First-principles data

A surface Si atom (bonded to 3 Co and 2 Si, and to F of the adsorbate; 0.1 Å below the adsorbate-free surface's top heavy atom) beside reacted MoF6 (split into F4Mo (on Co and Si) and 2 × F (on Si)) on bare CoSi2(111), ending in a Si-Co-Si trilayer (coverage 0.91 per nm²) was studied in PBEsol ΔSCF on r2SCAN+rVV10 geometries (remark: its lab check passed, but had no case like this; other products may be lower), where its binding energy of the Si 2p3/2 photoemission line (zero at the Fermi level, calibrated using one measured line) equals 100.17 eV and its Si 2p3/2 binding energy shift relative to the substrate peak equals 0.60 eV.
Within LAK on r2SCAN geometries, an O atom (bonded to 1 In and 3 Zn; 2.84 Å from the defect) at an O vacancy (charge 0; the missing O was bonded to 1 Ga and 2 Zn; nearest metals Ga at 1.4 Å, Zn at 1.6 Å, Zn at 2.4 Å, Zn at 3.2 Å and In at 3.5 Å) in amorphous InGaZnO4 of low density (5.24 g/cm³) (remark: such values missed their lab check; a learned potential made the glass) is found to have an electric quadrupole coupling constant C_Q of the O-17 nucleus of -2.16 MHz.
Within transition-state theory on optB88-vdW//r2SCAN+rVV10, the reaction [C5H7O2]* + Mo(CO)6 → [C5H7O2]Mo(CO)5* + CO at a full inhibitor layer of acetylacetone (enol) (bound by Hacac → C5H7O2* + ½ H2; 3.3 per nm²) on clean Mo(110) (supercell area 1.54 nm², p_gas = 10 Pa) (remark: not checked against measurements; an unconfirmed saddle; with estimated vibrations) is found to have an Arrhenius activation energy for reaction from the adsorbed state (250 °C) of 1.98 eV, a log k (base 10, k in s⁻¹) for the surface reaction from the adsorbed state at 250 °C of -10.1, a common logarithm of the rate coefficient for the reverse process (per second) at 250 °C of 6.4 and a lg of the reactive collision probability at the surface at 250 °C of -22.1.
Within r2SCAN+rVV10, ZB Al0.67Sc0.33N:Ca (Ca on 12.5% of cation sites, compensating V_N on 4.17% of N sites) (cell and ions relaxed to zero stress, single Al26Sc16Ca6N46 SQS cell) (remark: not checked against measurements) is found to have a lattice parameter a of 4.634 Å.
Within DFT-r2SCAN, a Ga atom (bonded to 4 O; 3.85 Å from the defect) (the lower in shift of 2 such) at interstitial H (charge +1; as a hydroxyl; nearest metals Ga at 2.5 Å, Ga at 2.5 Å, Zn at 2.6 Å, Zn at 2.9 Å and Ga at 3.1 Å) in amorphous Ga-Zn oxide (Ga:Zn = 5:1) (remark: not checked against measurements; a learned potential made the glass; without the cell's charged background, about 0.2 eV higher per unit of positive charge; with the core hole its sign may differ) is found to have a Ga 1s binding energy shift without final-state effects, relative to the Ga average in the defect-free film of -0.22 eV and an initial-state Ga 1s core-level shift (CLS) from the same atom's binding energy in the pristine structure of 0.12 eV.
the elementary step cyclo[C(CH2CH3)CH2CH2CH2CH2]_ads → cyclo[C(CH2CH3)CH2CH2CH2CH]_ads + H_ads at the Al-terminated RuAl(100) surface was studied in rev-vdW-DF2, where its carbon-hydrogen distance in the activated complex (bond being broken) equals 1.85 Å, its modulus of the imaginary harmonic frequency of the transition structure on a rigid slab equals 439 cm⁻¹, its net adsorbate charge at the transition state from Bader analysis equals -0.90 e and its zero-point energy correction to the forward activation energy equals -0.13 eV.
Within PBEsol on rescaled r2SCAN geometries, an added oxygen atom in amorphous Ta4N (in one cell, at the highest saddle of the easiest endless path, with nearby atoms Ta 2.02, Ta 2.06, Ta 2.17, N 2.32, Ta 2.40 Å away, without zero-point energy) (remark: not checked against measurements; for H in metallic glasses such barriers are mostly above the measured ones; a learned potential made the glass) is found to have an activation energy for permeation per atom relative to triplet O2 gas of -2.37 eV and a diffusion energy barrier of 1.92 eV.
Within r2SCAN+rVV10, 1,3-dimethylimidazol-2-ylidene adsorbed on TiN(111), with a full layer of O in the places of the next N (associative (non-dissociative) adsorption at 1.08 nm⁻²) (remark: an idealized termination; a bond of the surface opens) is found to have a shortest C-Ti bond length between adsorbate and surface of 2.15 Å and a largest adsorption-induced change in C-N bond length of 0.015 Å.